Computed values

Q: What does DFT (PBEsol) give for Si diffusion along the coincidence interface of Rh(111) with bcc Ta(110) (domain matching at 6:5 surface unit cells, 19.5° twist, Ta carrying strains of -0.4% and -2.4%) (remark: the same calculation in r2SCAN missed its lab check; an idealized interface; metastable, as the host can rebuild around the defect; may depend on the cell's width)?
A: The migration barrier of the pair of substitutional Si and a vacancy on Rh sites (along [-101]) is 1.08 eV and the migration barrier of the pair of substitutional Si and a vacancy on Rh sites (along [1-21]) is 1.08 eV.